{"formula": "Ge adsorbed on free-standing single-layer 2H-WS₂", "xc": "HSE", "remark": "not checked against measurements", "binding energy of the free neutral atom to the sheet (positive if bound) [eV]": 0.77}
{"formula": "Br adsorbed on free-standing single-layer 2H-MoS₂", "xc": "HSE", "remark": "not checked against measurements", "binding energy of the free neutral atom to the sheet (positive if bound) [eV]": 0.39}